First-principles data

DFT-PBE predicts that In3Cu5O4 in C2, monoclinic has a minimum first-shell distance around Cu of 1.838 Å and a longest center-to-vertex distance in the Cu coordination polyhedron of 1.865 Å.